DFT results

- B4 ZnO with 8.33% S occupancy of the anion site, Zn48O44S4 periodic cell, no epitaxial constraint, relaxed lattice: LDA (remark: the same calculation in r2SCAN+rVV10 missed its lab check) high-frequency dielectric constant perpendicular to the c axis 5.15, ε∞ (E ∥ c) 5.32